Computed values

gaseous Si(OMe)3(Me-amd)⁺, doublet, cation of: (N,N'-dimethylacetamidinato)trimethoxysilane / ωB97X-D3(BJ) / q_Hirshfeld(Si) 0.58 e / Hirshfeld charge of the least positive methoxo (OCH₃) ligand -0.08 e / max q_Hirshfeld(OMe ligand) -0.06 e / q_Hirsh(N,N'-dimethylacetamidinate) 0.63 e / Hirshfeld spin population ρ_spin(Si) 0.00 / Hirshfeld spin population on each methoxy ligand 0